Computed values

DFT (r2SCAN) gives Sr2IrGe (space group R3m) an a-axis lattice constant of 4.289 angstrom and a length of lattice vector c of 24.92 angstrom. hybrid DFT (HSE06) predicts that a neutral Sn-on-Zr antisite in ZrCuSn (space group P31m) (27-atom host supercell) has a density of states within about 0.4 eV of the Fermi energy of 0.340 states/eV per atom. DFT (PBEsol) gives ZrNi2Cu3 (space group Cmmm) a computed band gap of 0.0 eV. PET-OMat-S (machine-learned potential) gives Al substituting for Si in Nb2MnSi2 (space group P4/mbm) (site fraction 1/12) (remark: not the ground state) a ΔE_sub of 0.9 eV. HSE03+SOC gives Na3Tl2Br5 (space group C2/m) a computed band gap of 3.8 eV. hybrid DFT (HSE06) predicts that the (0001) surface of PdNi2Sn4 (space group R-3m) (8.9 Å film) has a density of states within about 0.2 eV of the Fermi energy of 0.428 states/eV per atom. DFT (r2SCAN) predicts that neutral Li in an interstitial position in RbCrO3Cl (space group P21/c) (24-atom host supercell) has a max. displacement of host atoms of 0.549 angstrom. PET-OMAD-S (machine-learned potential) gives MgTiAu4 (space group P4/mmm) a wavenumber of the lowest-lying optical phonon at the Brillouin zone centre (negative if imaginary) of 62.97 cm-1.